crystal & symmetry & method & electron effective mass m$_n$* (density of states) [m0] & conduction-band effective DOS at 300 K [cm⁻³] & energy separation to the next conduction band [eV] & effective hole mass [m0] & density of states effective mass of holes [m0] & N$_V$ (300 K) [cm⁻³] \\
\hline
clinoenstatite (magnesium metasilicate) & - & r2SCAN & 0.44 & 7.3e+18 & 1.77 & 6.8 & 7.1 & 4.7e+20 \\
RbHfSe2F & P21/m & r2SCAN+rVV10 & 3.0 & 1.3e+20 & 0.37 & 0.45 & 1.9 & 6.7e+19 \\